First-principles data

At the DD-PBE0 on HSE06 geometries level, the O–Si complex (OAs–SiGa) in cubic gallium(III) arsenide (charge -1, spin 1/2, about Cs symmetry, nucleus: As with 4 Ga at 2.44 to 2.68 Å, 2.68 Å from the atom with the most spin, mean of 2 alike) (remark: this charge is never the stable one; the isotropic part lacks core polarization) shows a Fermi contact hyperfine constant of ⁷⁵As of 272 MHz and a ⁷⁵As anisotropic hyperfine constant b (A∥ = a + 2b) of 11.1 MHz.

According to B3LYP-D4/C-PCM, the second transition state in the aqueous cleavage of the Si-C bond of SiF3-CH2F (a cluster model of a low-k film, as made or after a plasma) by acid hydrolysis with H3O⁺ (3 further explicit waters, etchant at 1 mol/L, associative path; at this point: 2 H transfers) has a silicon–carbon separation along the bond to the leaving group of 1.883 Å and an absolute value of the imaginary frequency of 74 cm⁻¹.

According to rev-vdW-DF2, the in-layer Cu interstitial defect in free-standing ML 1T-PtSe2 (remark: the same atoms are lower as another defect; not checked against measurements) has a binding energy of the free neutral atom to the sheet (positive if bound) of 1.52 eV.

At the DD-PBE0 on HSE06 geometries level, a Rh substitutional on Hf (RhHf) in monoclinic hafnium dioxide [P21/c] (charge +1, spin 1, about C1 symmetry, nucleus: O with 1 Rh at 1.90 Å and 2 Hf at 2.09 to 2.17 Å, 1.9 Å from the atom with the most spin) shows a ¹⁷O Fermi contact term of -6.30 MHz, a ¹⁷O dipolar hyperfine coupling T (A∥ = a_iso + 2T) of -11.6 MHz, a nuclear quadrupole coupling constant of ¹⁷O of -6.44 MHz and a spin density integrated over the atom's Voronoi cell of 0.125 electrons.

According to r2SCAN ΔSCF on r2SCAN+rVV10 geometries, an F atom (bonded to Si of the surface; one of 3 alike) of reacted ClF3 (split into Cl (on Si) and 3 × F (on Si)) on Si(110) with a full monolayer of H, one bound to each top Si atom (surface coverage 0.80 nm⁻²) (remark: not checked against measurements; other products may be lower) has a core-level F 1s binding-energy shift relative to F bonded to Cl in gaseous ClF3, a mean over 3 such atoms of -1.93 eV, a ΔBE_i(F 1s) vs. gas-phase ClF3 (F bonded to Cl), mean over 3 such atoms of -1.27 eV and a ΔE_FS(F 1s) relative to the mean over 3 F atoms bonded to Cl in gaseous ClF3 of -0.66 eV.

At the HSE06 on r2SCAN geometries level, an O atom (bonded to 1 In and 3 Zn; to 2 In and 2 Zn without the defect; 3.14 Å from the defect) at an O vacancy with one H 2.5 Å away (charge -1; as H on metal; the missing O was bonded to 2 In and 2 Zn; the metals nearest to the vacant site are In at 1.6 Å, In at 1.9 Å, In at 2.5 Å, Zn at 2.5 Å and Zn at 2.8 Å) in amorphous In-Ga-Zn oxide (In:Ga:Zn = 5:1:6) (remark: such values missed their lab check; a learned potential made the glass; it may ionize in a larger cell; metals trap two of the electrons, and in HSE06 such forms are almost never as stable as charge +1; includes a lasting rearrangement of the glass) shows a C_Q(¹⁷O) of -1.81 MHz.

According to PBEsol, interstitial B in the coincidence interface between Ta-terminated WC-type TaN(0001) and Si-terminated NiSi2(111) (A = 0.88 nm² per solute, coincidence lattice of 7:12 surface meshes, azimuthal rotation 10.9°, TaN strained by -1% and -1%) (remark: the same calculation in r2SCAN missed its lab check; an idealized interface, with no sites tried inside the TaN; the fracture surfaces are metastable; the conductor would break within itself first; a host atom has crossed to the other face) has a Rice-Wang ΔW_sep per solute, solute retained on the cleaved TaN surface (< 0 embrittling) of -0.26 eV.

According to HSE06, the Mn–Zn complex (MnGa–ZnGa) in wurtzite gallium(III) nitride (charge 0, spin 3/2, about Cs symmetry, nucleus: Mn with 4 N at 1.81 to 1.94 Å, part of the defect and with the most spin) (remark: transition-metal guests' couplings missed their lab check; the orbital term is left out, and may be large) has an isotropic part of the manganese-55 hyperfine interaction of -91.4 MHz and a dipolar part T of the ⁵⁵Mn hyperfine interaction (A∥ = a_iso + 2T) of -40.8 MHz.

According to r2SCAN-D4/SMD//B3LYP-D4, the aqueous cleavage of the Si-Sb bond of SiF3-SbH2 (a cluster model of antimony-doped silicon) by F⁻ (3 added explicit waters, c(etchant) = 1 mol/L, along the associative path) (remark: this method missed its lab check) has a G_rel of the reactant complex (RC) at 25 °C, with the infinitely separated reactants set to zero of 31.7 kJ mol⁻¹, a G_rel of the 1st intermediate (adduct, T = 25 °C, referenced to separated reactants) of -17.3 kJ mol⁻¹, a G(TS2) − ΣG(isolated reactants) for the Si–O bond-forming step at 25 °C of 2.1 kJ mol⁻¹, a ΔG of the second intermediate vs. separated reactants (adduct, 25 °C) of -9.6 kJ mol⁻¹, a G_rel of the 3rd TS (Si-Sb bond-breaking step, T = 25 °C, zero at isolated reactants) of 10.1 kJ mol⁻¹ and a Gibbs energy at 25 °C of the third reaction intermediate (bond broken, new group bonded to the center) minus that of the separated reactants of -16.7 kJ mol⁻¹.

According to r2SCAN on r2SCAN+rVV10 geometries, an O atom (bonded to H and C, and to Ga of the surface; donating an H bond to O) of intact adsorbed EtOH on bare (010) β-Ga2O3 (surface coverage 0.73 nm⁻²) (remark: the surface is metastable, as it has a lower form) has an atoms-in-molecules (AIM) charge on O in the ground state of -1.23 e, an O Bader charge (core-hole state, incl. hole charge) of -0.74 e and a Bader electrons gained by the adsorbate upon core-hole creation (overestimates the charge transfer) of 0.25.

According to LDA, V/N co-doped ZrO2 (antipolar o-phase, Pbca, 6.25% V on cation sites, 3.12% N on anion sites) (zero pressure, one Zr30V2O62N2 SQS) (remark: not checked against measurements) has a smallest pseudocubic lattice constant of 4.966 Å, a length of the middle pseudocubic axis of 5.015 Å and a maximum pseudocubic lattice parameter of 5.193 Å.

According to HSE06 on r2SCAN geometries, In on Zn's site at the Zn core of the 30° Shockley partial in zinc(II) selenide [F-43m] (Burgers vector 1/6⟨112⟩, line along ⟨110⟩, glide plane (111), core structure: glide set, unreconstructed, one defect per 16.0 Å of line) (remark: not checked against measurements; includes the potential of a charged line, which depends on the cell) has an ε(+1/-1) − E_VBM,bulk at the core of 1.20 eV.